First-principles data

Q: What does GGA-PBEsol give for TiTaC2 [P63mc]?
A: The atomic volume is 12.0 Å³/atom.

Q: What does PET-OMat-S+D3(BJ) (machine-learned potential) give for Al3PAsSb [Cm]?
A: The modulus of rigidity (Hill average) is 36.57 GPa, the Young's modulus (Voigt–Reuss–Hill average) is 93.41 GPa, the νH is 0.277, the calculated Vickers hardness (empirical relation) is 5.522 GPa, the aggregate compressional wave velocity VP is 5.744 km/s and the polycrystalline transverse sound velocity is 3.189 km/s.

Q: What does rigid-ion Morse (force field) give for BaSrTi2O6 [P4/mmm] (-1% biaxial strain in the (110) plane)?
A: The ΔE vs. the undeformed cell is 2.784 meV per atom and the mean in-plane stress σ∥ (positive = tensile) is -3.633 GPa.

Q: What does DFT-LDA give for InGaSb2 [P3m1]?
A: The lowest zone-center optical phonon frequency (negative if imaginary) is 31.73 cm⁻¹.

Q: What does EAM (force field) give for FeCo2Ni [P4/mmm]?
A: The modulus of rigidity (Hill average) is 57.13 GPa, the Young's modulus (Voigt–Reuss–Hill average) is 153.3 GPa, the c11 is 192.0 GPa, the c12 is 144.8 GPa, the c13 is 146.7 GPa and the c33 is 190.0 GPa.

Q: What does HSE06 hybrid DFT give for TiVO3 [R3c] (cell parameters taken from CrVO3)?
A: The total magnetic moment per atom is 0.21 μ_B/atom.

Q: What does TPSS give for HfVO4 [R-3m]?
A: The total magnetic moment per atom is 0.17 μ_B/atom.

Q: What does MACE-MPA-0 (machine-learned potential) give for Fe9Co7 [Pm-3m] (-2.4% uniaxial strain along [110], other dimensions held)?
A: The ΔE vs. the undeformed cell is 8.284 meV per atom and the σ (uniaxial, tension positive) is -9.607 GPa.

Task: estimate the LDA (VWN) result for FePtPdNi [Pmmm] (biaxially strained by -4.5% in the (010) plane).
Answer: total magnetic moment per atom 1.09 μ_B/atom

Task: estimate the WC result for tetragonal SnP (biaxially strained by -2% in the (001) plane).
Answer: theoretical energy gap 0.00 eV

Q: What does GGA-PBEsol give for Al4PAs2Sb [R3m] (-0.5% [0001] uniaxial strain)?
A: The atomic volume is 23.7 Å³/atom.

Task: estimate the rev-vdW-DF2 result for SnSiC2 [P-6m2].
Answer: E_form 1.07 eV/atom

Q: What does PBEsol+D3(BJ) give for SnGeSi2O8 [P3] (pressurized to 8 GPa)?
A: The conduction-band effective mass is 0.67 m_e.

Q: What does MACE-MPA-0 (machine-learned potential) give for Cd3In2GeO8 [Cm] (-2% [100] uniaxial strain)?
A: The atomic volume is 14.1 Å³/atom.

Task: estimate the r2SCAN meta-GGA result for In4Ga2NSb5 [P3m1].
Answer: E_form -0.04 eV/atom

Task: estimate the PET-OMAD-S (machine-learned potential) result for SnWO5 [Pmc21] (remark: without LO-TO splitting).
Answer: highest-frequency Γ mode without LO–TO splitting 1012 cm⁻¹